Calculated properties

TiMoN in Pmn21 by PET-OMAD-S (machine-learned potential) → bulk modulus 241 GPa
Sr2Al2Si2P3N3 in P1 by DFT-PBEsol → bulk modulus 106 GPa
RbTlCuAuI4 in C2, uniaxial [100] strain of +0.5% by HSE12s (remark: without LO-TO splitting) → top optical phonon 238 cm⁻¹
MgTiN2 in R-3m, P = 4.5 GPa by MS-PBEl → calculated smallest direct gap 1.770 eV
LuTaGe4 in Amm2 by hybrid DFT (HSE06) → calculated band gap 0.00 eV
Y4Ti4Ga3Ge in I4mm, fixed Y4Ti4Si3Ge cell by DFT (r2SCAN) → lowest optical phonon at the zone centre (negative if imaginary) 99.46 cm⁻¹
GaSH in P-6m2 by SG4 → density of states within about 0.2 eV of the Fermi level 0.297 states/eV per atom, mean Fermi velocity 7.177 10⁵ m/s
MnGaSi in I4/mmm by SG4 → volume 13.2 Å³ per atom